Simulation summary

CaZnAsH (R-3m), (11-20)-oriented surface, 4.1 Å slab / hybrid DFT (HSE06) / surface energy 0.59 J m-2
In$_4$GaP$_4$As (I-4m2), (100)-oriented surface, 6.2 Å slab / HISS+SOC / calculated E$_g$ 1.03 eV
L12 Ag$_3$In, substitutional niobium impurity at the silver site, 1-in-24 replacement / DFT (LDA) (remark: doubtful: it includes the strain energy of another functional's geometry) / energy of substitution 0.92 eV
RuIr$_7$ (Fm-3m) / DFT (r2SCAN) / DOS near E$_F$ (about ±0.4 eV) 0.914 states/eV per atom
Ba$_2$CuO$_2$F (R-3m) / hybrid DFT (HSE06) / calculated largest energy gap near the Fermi level 3.938 eV / calculated ε(lowest unoccupied) − ε(highest occupied) 3.938 eV
Ga$_2$AlAs$_3$ (I-4m2), substitutional germanium impurity at the gallium site, -1.2% biaxial strain in the (001) plane, 1/10 doping / DFT (PBEsol) / a 3.963 angstrom / lattice parameter c 17.44 angstrom / mean dopant–neighbour distance over the 4 closest atoms 2.490 angstrom / per-atom volume change ΔV/V$_0$ 0.789 %
CoPdO$_3$ (R-3), neutral cobalt-on-palladium antisite defect, supercell size: 40 atoms / hybrid DFT (HSE06) (remark: doubtful: the cells may be in different spin or electronic states, so their differences needn't come from the stated change) / DOS near E$_F$ (about ±0.4 eV) 0.179 states/eV per atom / total spin magnetic moment of the cell 9 μB
SnGe$_5$Se$_3$TeS$_2$ (Cm) / PET-OMat-S (machine-learned potential) / G$_H$ 16.83 GPa / E$_{VRH}$ 42.84 GPa / highest Gamma-point phonon wavenumber of the calculated cell 237.5 1/cm / alloy formation enthalpy from the Cm parent compounds SnGe$_5$Se$_3$Te$_3$ and SnGe$_5$Se$_3$S$_3$ 1.660 meV/atom / polycrystalline Poisson's ratio ν (Hill average) 0.273 / longitudinal wave speed c$_L$ in a polycrystal 3.253 km/s
Rb$_2$PdH$_2$ (I4/mmm), (001)-oriented surface, 12.7 Å slab / hybrid DFT (HSE06) / calculated E$_g$ 1.61 eV
YbCu$_4$Al$_8$ (Immm), neutral copper-on-aluminum antisite defect (10-fold site), supercell size: 26 atoms / DFT (r2SCAN) / mean outward relaxation of the nearest neighbours around the defect -0.046 angstrom / maximum atomic displacement in the host lattice 0.123 angstrom
Mg$_3$PtPd$_2$ (P4/mmm), substitutional lithium impurity at the palladium site, doped with 25% lithium / DFT (PBEsol) / DOS near E$_F$ (about ±0.4 eV) 0.359 states/eV per atom
Ir2Ni12CuAg (Cmmm) / DFT (r2SCAN) / mean interatomic distance between silver and its 12 nearest neighbouring atoms 2.600 angstrom
Cd$_4$Hg$_2$Se$_3$Te$_3$ (P3m1), substitutional antimony impurity at the mercury site (next to 1 Se and 3 Te), 1-in-6 replacement / DFT (r2SCAN) / a 4.489 angstrom / lattice parameter c 22.42 angstrom / mean dopant–neighbour distance over the 4 closest atoms 2.938 angstrom / per-atom volume change ΔV/V$_0$ 1.770 %
Co$_2$PtNi$_2$Al$_5$ (P4/mmm), (110)-oriented surface, 8.0 Å slab / DFT (PBEsol) / work function Φ 4.94 eV
Rh$_2$Ga$_2$Ge (P-3m1), (10-10)-oriented surface, 7.2 Å slab / DFT (r2SCAN) (remark: doubtful) / DOS near E$_F$ (about ±0.2 eV) 0.446 states/eV per atom
Cd$_2$GeSiP$_4$ (I-4), substitutional selenium impurity at the phosphorus site, 1-in-20 replacement / r²SCAN+D3(BJ) (remark: doubtful: it includes the strain energy of another functional's geometry) / energy of substitution 0.60 eV
Li$_2$PdBr$_6$ (P-31m) / HSE06+D3(BJ) / calculated largest energy gap near the Fermi level 2.024 eV / calculated ε(lowest unoccupied) − ε(highest occupied) 2.024 eV
Co$_4$Ni (C2/m), (100)-oriented surface, 7.1 Å slab / MS-PBEl / magnetic moment 1.57 μB/atom
FeTaNbS6 (P1) / DD-RSH-CAM / calculated E$_g$ 1.88 eV
Y$_2$Ge$_5$ (Pmmn), (100)-oriented surface, 9.7 Å slab / DFT (r2SCAN) / surface energy 1.03 J m-2
ScRhNiZn (F-43m), Fe substituting for Ni, 1 in 8 / optPBE-vdW / DOS near E$_F$ (about ±0.4 eV) 0.476 states/eV per atom
ZrTiSi, slab cut parallel to the (001) plane, approximately 7 Å thick, indexed in the unit cell of the ordered structure / PBEsol+DMFT / largest screened d-shell local moment in the paramagnetic phase 0.275 μB / largest instantaneous d-shell moment m$_{inst}$ 1.641 μB / m*/m$_{band}$ 1.171
TiSiC$_2$ (Pmc2$_1$), (110)-oriented surface, 11.4 Å slab / hybrid DFT (HSE06) / ionization potential 4.70 eV
ScZrSe (P4/nmm) / DFT (r2SCAN) / a 3.821 angstrom / lattice parameter c 8.966 angstrom / density 5.459 g/cm³ / average nearest-neighbor distance 2.762 angstrom / minimum distance between any two atoms 2.757 angstrom
A15 W3Si (Pm-3n), neutral W vacancy, 32-atom cell, Si-rich / PET-OMat-S (machine-learned potential) / formation energy 1.88 eV
Hf$_3$S$_5$Te (P31m), neutral vacancy on the sulfur sublattice (site 1 of 2), supercell size: 27 atoms / HSE06+D3(BJ) / calculated largest energy gap near the Fermi level 1.643 eV / calculated ε(lowest unoccupied) − ε(highest occupied) 0.000 eV
In3NSb2 (I-4m2), Sn substituting for In (next to 4 Sb), 1 in 15 / r²SCAN+SOC / DOS near E$_F$ (about ±0.4 eV) 0.186 states/eV per atom
Ge$_9$C (Cm), neutral vacancy on the germanium sublattice (site 4 of 5), supercell size: 30 atoms / DFT (PBEsol) / DOS near E$_F$ (about ±0.4 eV) 0.261 states/eV per atom
scandium monotelluride (ScTe) (P6$_3$/mmc), (11-20)-oriented surface, 10.2 Å slab / hybrid DFT (HSE06) (remark: doubtful: it includes the strain energy of another functional's geometry) / surface energy 0.68 J m-2
Pt$_4$Cu (I4/m), (101)-oriented surface, 9.8 Å slab / hybrid DFT (HSE06) / DOS near E$_F$ (about ±0.2 eV) 0.781 states/eV per atom
ZrAg5 (P4/mmm), (110) surface, 8.3 Å film / r²SCAN+SOC (remark: doubtful: it includes the strain energy of another functional's geometry) / surface energy 1.20 J m-2
ScHf$_2$Rh$_4$Zn (R-3m), (10-10)-oriented surface, 5.2 Å slab / hybrid DFT (HSE06) (remark: doubtful) / DOS near E$_F$ (about ±0.2 eV) 0.435 states/eV per atom